DFT results

According to r2SCAN+U, monoclinic NiV₂O₆ (C2/c) has a mass per unit volume of 3.61 g/cm3 and a ΔE vs. competing phases of 1 meV atom⁻¹. At the r2SCAN+rVV10 level, Mg2HgSe3 (I-4m2) shows a mass per unit volume of 5.00 g/cm3, a ΔE vs. competing phases of 31 meV atom⁻¹ and a cohesion energy of 3.11 eV atom⁻¹.